Q: What does MACE-MPA-0 (machine-learned potential) give for a Cr-for-Si substitution in hexagonal BaSi2 (barium disilicide) [P6/mmm, hexagonal] (1 in every 24 substituted)?
A: The substitution energy is 0.5 eV.

Task: estimate the r2SCAN+rVV10 result for a Cu-for-Mg substitution in orthorhombic Sr4Mg3 [Cmmm, orthorhombic] (1 in every 12 substituted).
Answer: substitution energy 1.0 eV

Q: What does HSE06 give for a Zr-for-Ta substitution in orthorhombic TaNbSi [Fmmm, orthorhombic] (1 in every 12 substituted)?
A: The substitution energy is -0.1 eV.

Task: estimate the HSE06 result for a Cu-for-Fe substitution in hexagonal FePd3 [P63/mmc, hexagonal] (1 in every 6 substituted) (remark: doubtful: it includes the strain energy of another functional's geometry).
Answer: substitution energy 1.0 eV

Q: What does AM05 give for a Rb-for-Cs substitution (next to 6 H) in trigonal Cs3H2Br [P-3m1, trigonal] (1 in every 12 substituted) (remark: doubtful: it includes the strain energy of another functional's geometry)?
A: The substitution energy is 0.1 eV.

Q: What does vdW-DF give for Lu substituting for Sr in Sr2SnO4 [Cmce] (1 in 8) (remark: doubtful: it includes the strain energy of another functional's geometry)?
A: The substitution energy is -0.2 eV.

Q: What does PET-OMat-S (machine-learned potential) give for a Mo-for-Nb substitution in tetragonal Ta2NbSb [P42/mmc, tetragonal] (1 in every 8 substituted)?
A: The substitution energy is 0.3 eV.

Task: estimate the r2SCAN result for an Al-for-Zn substitution (5-fold site) in tetragonal Ca2Pt4Zn3Sn [P-4m2, tetragonal] (1 in every 12 substituted).
Answer: substitution energy -1.2 eV